## dried non-crystalline SiO2 featuring exposed, strained Si sites and free OH groups at an areal density of 1.4 nm⁻², reaction [C6H6N]* + Ru(tmm)(CO)3 → [C6H6N]Ru(tmm)(CO)2* + CO (Ru(tmm)(CO)3 = tricarbonyl(trimethylenemethane)ruthenium) at a full inhibitor layer of aniline (bound by aniline → C6H6N* + H*; 1.4 per nm²), less one molecule per cell,, 1.45 nm² periodic slab model
r2SCAN+rVV10 results
remark: not checked against measurements; an unconfirmed saddle; one patch of a glass that a learned potential made; the slab has a lower form
apparent activation energy relative to the separated reactants: 1.43 eV
surface reaction barrier starting from the adsorbed state: 2.10 eV

## a-Al2O3 with an OH site density of 7.2 sites/nm², reaction [C6H5N]H* + AlMe2(OiPr) → [C6H5N]AlMe(OiPr)* + CH4 (AlMe2(OiPr) = isopropoxodimethylaluminium) at a full inhibitor layer of aniline (bound by aniline + OH* → C6H6N* + H2O; 4.5 per nm²), less one molecule per cell,, 1.11 nm² periodic slab model
HSE06-D3(BJ)//r2SCAN+rVV10 results
remark: not checked against measurements; one patch of a glass that a learned potential made; the slab has a lower form
apparent activation energy relative to the separated reactants: -0.01 eV
surface reaction barrier starting from the adsorbed state: 1.05 eV
energy of the adsorbed products relative to the separated reactants: -1.24 eV
energy of the separated products relative to the separated reactants: -1.32 eV

## amorphous Si3N4 surface with 4.3 NH2 nm⁻² and 4.3 NH nm⁻², reaction [C5H7O2]* + HfCpCl3 → Cl* + [C5H7O2]Hf(C5H5)Cl2 (HfCpCl3 = trichloro(cyclopentadienyl)hafnium) at a full inhibitor layer of acetylacetone (enol) (bound by Hacac + NH2* → C5H7O2* + NH3; 3.4 per nm²), 1.16 nm² periodic slab model
ωB97M-V//r2SCAN+rVV10 results
remark: not checked against measurements; from a constrained structure, not a true saddle; its edge-sharing tetrahedra may be unusually reactive; one patch of a glass that a learned potential made; the slab has a lower form
apparent activation energy relative to the separated reactants: 3.07 eV
surface reaction barrier starting from the adsorbed state: 4.25 eV

## clean (0001) facet of Ru, reaction Hf(NMe2)4 → C8H23HfN4* + H* (by C-H scission; Hf(NMe2)4 = tetrakis(dimethylamido)hafnium) at a full inhibitor layer of HCOOH (bound by HCOOH → CHO2* + ½ H2; 7.6 per nm²), 1.57 nm² periodic slab model
r2SCAN+rVV10 results
remark: not checked against measurements; the inhibitors move aside, over an unknown barrier
apparent activation energy relative to the separated reactants: 0.11 eV
surface reaction barrier starting from the adsorbed state: 1.10 eV
ΔETS, inhibited minus uninhibited surface, each at its best site: 3.69 eV
energy of the adsorbed products relative to the separated reactants: -0.64 eV